compound, symmetry, method, atomisation energy per atom within the random phase approximation (RPA) [eV atom⁻¹]
tetragonal Zr4P5Se3, "P4mm, no. 99", the RPA on formation and cohesion (on r²SCAN's orbitals), 5.16